DFT results

S₅Sc₄Tb (C2/m, monoclinic) by linear response in r2SCAN → λ_e-ph 0.84
BCaNRh (P4/nmm, tetragonal) by linear response in PBEsol → λ_e-ph 0.46
RaSr (Pm-3m, cubic) by linear response in PBEsol → λ_e-ph 0.24
Cd₂Th (P6/mmm, hexagonal) by linear response in PBEsol → λ_e-ph 0.58
GaZr₂ (I4/mcm, tetragonal) by linear response in PBEsol → λ_e-ph 0.54
YIrP (P63/mmc) by linear response in PBEsol → λ_e-ph 0.91
Be₂Pd₅Sc (I4/mmm, tetragonal) by linear response in PBEsol → λ_e-ph 0.19
As₂RhRu (P2₁/m, monoclinic) by linear response in r2SCAN → λ_e-ph 0.51
GeLi₆Tl (P4/mmm, tetragonal) by linear response in r2SCAN → λ_e-ph 0.69
LaTh2 (P-3m1) by linear response in PBEsol → λ_e-ph 1.07
CaRh₆Si₄ (P-6m2, hexagonal) by linear response in PBEsol → λ_e-ph 0.21
CuPtSb (F-43m, cubic) by linear response in r2SCAN → λ_e-ph 1.29
SbSeS (P3m1) by linear response in PBEsol → λ_e-ph 1.28
AgBr₆Cs₂Hg (I4/mmm, tetragonal) by linear response in r2SCAN → λ_e-ph 0.54
H₂NSc₂ (P-3m1, trigonal) by linear response in PBEsol → λ_e-ph 0.29
NaBe2As2 (P-3m1) by linear response in PBEsol → λ_e-ph 0.62